Computed values

Compound & Symmetry & System & Method & Remark & Result \\
\hline
orthorhombic Pt$_{6}$CuAgZn & Fmm2, no. 42 & - & r²SCAN & - & formation enthalpy -0.16 eV atom⁻¹ \\
V7Sn & I4/mmm & - & HSE06 & - & density of electronic states g(E) within roughly 0.2 eV on either side of the Fermi level 0.828 states/eV per atom \\
orthorhombic Cs$_{2}$WOBr$_{3}$Cl$_{2}$ & Fmm2, no. 42 & - & r²SCAN & - & average distance from Cl to the nearest atom 2.391 Å \\
tetragonal Sn$_{5}$SSe$_{4}$ & I4/mmm, no. 139 & (100) surface plane, film thickness 6.3 Å & PBEsol & doubtful & work function φ 4.22 eV \\